Crystal; Space group; Method; Shear modulus (Hill average) [GPa]; Young's modulus (Hill average) [GPa]; Highest zone-centre vibration of the computed cell [cm⁻¹]
Sc4Al3N7; No. 12; PET-OMAD-S (machine-learned potential); 153.6; 373.5; 713.8